DFT results

## wurtzite GaN, Zn at the Ga position paired with Cd at the Ga position (Zn_Ga–Cd_Ga), charge 0, spin 1, about C1 symmetry, nucleus: Ga with 4 N at 1.93 to 1.95 Å, 1.93 Å from the atom with the most spin, mean of 2 alike
HSE06 results
remark: the isotropic part lacks core polarization
isotropic hyperfine parameter a(⁶⁹Ga): -44.5 MHz
⁶⁹Ga anisotropic hyperfine parameter b (A∥ = a + 2b): -0.79 MHz